compound, symmetry, case, functional, density of states N(E) averaged over approximately EF ± 0.4 eV [states/eV per atom]
N₂TaZr₃, Cmcm, "neutral O interstitial defect, 24-atom supercell", PBEsol, 0.450